We ran r2SCAN shifted to the HSE06 gap on CdK<sub>2</sub>SiO<sub>4</sub> in Pca2<sub>1</sub> and found that its threshold energy for direct absorption of 1 per micrometer is 5.00 eV, its calculated excess of the optical onset over the energy gap is 0.59 eV, its threshold energy for direct absorption of 10 per micrometer is 5.56 eV, its absorption coefficient at 589 nm from direct transitions is 0.00 per μm and its ideal solar conversion efficiency of a 0.5 micron thick PV cell without phonon-assisted absorption is 0.0 %.